When the orthorhombic dimolybdenum carbide(010) surface (12.1-Å-thick slab) is calculated with PBE, the mean distance to the nearest neighbour is 2.083 Å, the distance between the film's outermost nuclei is 10.70 Å and the shortest distance between two atoms is 2.024 Å.

When an ultrathin sheet of 2H-tungsten disulfide (1L nanosheet) is calculated with rev-vdW-DF2, the mean distance to the nearest neighbour is 2.415 Å, the height between the outermost atoms is 3.154 Å and the lattice constant a is 3.168 Å.

We ran PBE on the trigonal Al3As2P(11-20) surface [P3m1, trigonal] (8.0-Å-thick slab) and found that its mean distance to the nearest neighbour is 2.404 Å, its distance between the film's outermost nuclei is 6.599 Å and its shortest distance between two atoms is 2.335 Å.

We ran PBE+D3(BJ) on an ultrathin sheet of orthorhombic Sb2Se3 (antimony selenide) [Pnma, orthorhombic] (3-layer) and found that its mean distance to the nearest neighbour is 2.682 Å, its height between the outermost atoms is 17.07 Å and its mean spacing of the layers is 5.914 Å.